Calculated properties

Within GGA-PBEsol, Ta2Si3C5 (space group P3m1) (-1.5% strain applied along the [0001] axis) is found to have a volume of 12 Å³/atom.
Ge5Si (space group I-4m2) was studied in GGA-PBEsol, where its volume equals 22 Å³/atom.
Ge5SnS4Se2 (space group P-3m1) was studied in HSE, where its volume equals 21 Å³/atom.
HfRe (space group Pm-3m) was studied in SevenNet-0 (machine-learned potential), where its volume equals 18 Å³/atom.